Calculated properties

compound & space group & case & theory & long-wave refractive index by independent particles & long-wave birefringence by independent particles & experiment \\
\hline
cristobalite-like GeSe$_{2}$ & I$\bar{4}$2d & gap: HSE06, wavelength: 589, thickness: 500 & r²SCAN+rVV10 with independent particles and HSE06's gap, at long wavelengths & 2.67 & 0.075 & GeSe2 (phase not stated): refractive index 3.32 (at 589 nm, greatest principal value) \\